- Hf2Ni3Si4 in Cmce, +3% biaxial strain in the (001) plane, other dimensions held: r2SCAN computed band gap 0.00 eV
- cubic ordered HgTe0.75Se0.25 in #215: PBE0 computed band gap 0.77 eV